Calculated properties

r²SCAN run on Ga5AlP5As (P3m1, No. 156), v_Ga^{×} defect (site 1 of 5), supercell size: 48 atoms (remark: doubtful: the moment doesn't fit the electron count, so bands are partly filled on this k-mesh) finished: computed maximum gap around the Fermi energy = 1.221 eV, computed HOMO-LUMO energy gap ΔE_HL = 0.000 eV